DFT results

Zn₂BeSe₂Te (space group P3m1), biaxially strained by +1.5% in the (10-10) plane by HSE06 hybrid DFT => calculated minimum direct band gap 1.463 eV, direction-averaged hole mass mh (harmonic mean) 0.333 m_e, E_strained − E_unstrained 3.657 meV atom⁻¹, average in-plane stress (tensile positive) 1.749 GPa
Au7AgPdSn3 (space group Imm2) by PET-OMat-S (machine-learned potential) => minimum optical phonon frequency ω_min at the Γ point (imaginary modes negative) 20.74 cm^-1
La4IrRh3Au2 (space group Cm), +2.25% uniaxial strain along [100] by SevenNet-0 (machine-learned potential) => E_strained − E_unstrained 1.649 meV atom⁻¹, uniaxial tensile stress (negative in compression) 0.964 GPa
PtCo₄Nb (space group F-43m), biaxially strained by -1.5% in the (001) plane by DFT-LDA => electronic density of states near the Fermi level (within about 0.2 eV) 1.642 states/eV per atom, spin polarization near the Fermi level -59.70 %, maximum atom-resolved spin moment 0.886 μB, magnetocrystalline anisotropy energy (MAE, easy axis positive) -0.171 meV atom⁻¹, uniaxial magnetocrystalline anisotropy constant Ku (positive for easy axis) -2.388 MJ/m³, mL (most magnetic element) 0.033 μB
Sn₂Pb₂SeS₃ (space group I4/mmm), same cell size and shape as Ca₂Sn₂SeS₃ by mTASK => calculated electronic band gap 0.00 eV
Nb3Se (space group Pm-3n) by r2SCAN meta-GGA => electronic density of states near the Fermi level (within about 0.2 eV) 0.544 states/eV per atom
BiLi₃O₄ (space group I-43m) by GW (G0W0 from r²SCAN) => optical absorption threshold at 10 per micron 3.681 eV, 589 nm reflectivity 11.31 %, refractive index n (λ = 589 nm) 2.013, imaginary refractive index (589 nm) 0.000, refractive index n (λ = 193 nm) 1.749, imaginary refractive index (193 nm) 0.507
Tb2O3 (space group P-3m1), +2% biaxial strain in the (0001) plane by DFT (PBEsol) (remark: doubtful: the cells may be in different spin or electronic states, so their differences needn't come from the stated change) => c 5.660 Å, crystal density 8.852 g/cm3, mean NN distance 2.305 Å, distance from Tb to its farthest first-shell neighbor 2.575 Å, out-of-plane strain ε⊥ for the (0001) orientation -1.830 %; vs experiment: unstrained Tb2O3 (Ia-3): density = 7.91 g/cm³
Bi₂SnPb (space group Fm-3m) by MACE-MPA-0 (machine-learned potential) => minimum optical phonon frequency ω_min at the Γ point (imaginary modes negative) 50.43 cm^-1
Mn₄ZrHf (space group F-43m), parallel spin alignment by DFT-LDA => V/N 13.3 Å^3/atom
Ga₅InP₂Sb₄ (space group P3m1), biaxially strained by -0.75% in the (0001) plane by SOGGA => E_strained − E_unstrained 1.298 meV atom⁻¹, average in-plane stress (tensile positive) -0.970 GPa
ZnMn₃La₂Si₄ (space group P-4m2), in the ferromagnetic phase by GAM => electronic density of states near the Fermi level (within about 0.2 eV) 0.705 states/eV per atom, spin polarization near the Fermi level -26.16 %, maximum atom-resolved spin moment 3.467 μB
InGa3PSb3 (space group Amm2), +1.5% biaxial strain in the (100) plane by PBE0 (remark: doubtful) => imaginary refractive index (589 nm) 0.334
Al7PAs2Sb4 (space group R3m), on the lattice of Ga7PAs2Sb4 by r2SCAN meta-GGA => calculated minimum direct band gap 0.785 eV
ZrRu7 (space group Fm-3m) by PET-OMat-S (machine-learned potential) => isotropic aggregate VP 6.068 km/s, vt (polycrystal) 3.214 km/s, elastic-constant Debye temperature TD 437.7 K
In₃Cu₄Au (space group P3m1) by TM => calculated electronic band gap 0.00 eV
α-trizinc diphosphide (space group P4₂/nmc), uniaxial strain ε = +2.4% along [001] by r2SCAN meta-GGA => electron effective mass 0.31 m_e
CdMgSe₂ (space group Amm2), +1% biaxial (100) strain at constant perpendicular cell length by PET-OMat-S (machine-learned potential) => E_strained − E_unstrained 0.848 meV atom⁻¹, average in-plane stress (tensile positive) 0.440 GPa
TaLaMg₂O₆ (space group R-3) by DD-RSH-CAM => calculated electronic band gap 7.13 eV
VWS₂Se₂ (space group P-6m2) by DFT (PBEsol) (remark: doubtful: it includes the strain energy of another functional's geometry) => ΔHf -0.77 eV per atom
FeIr2Rh (space group I-4m2) by DFT (PBEsol) => V/N 13.3 Å^3/atom
CsOsBr6 (space group R-3m), at 1 GPa by HSE06 hybrid DFT => net spin moment 0.38 μ_B/atom
ZnSnPb₅Se₇ (space group R3m) by r2SCAN meta-GGA => crystal density 7.574 g/cm3, mean NN distance 2.925 Å, a-axis lattice constant 4.255 Å, c 74.37 Å, mean distance d_avg of the 6 nearest atoms from the Se site 3.036 Å
Zn₂CuPdSr₄ (space group P-62m) by r2SCAN meta-GGA => ΔHf -0.31 eV per atom